Computed values

near-interfacial V_O defect with one F atom added, a-HfO₂ on a-SiO₂, at a depth of 2.0 Å in amorphous HfO₂ from interface 1; r2SCAN meta-GGA (remark: one site in one model; not checked against measurements); binding energy of F relative to interstitial F at 4.7 Å into the amorphous HfO₂, positive for bound, EF at the a-HfO₂ CBM -1.53 eV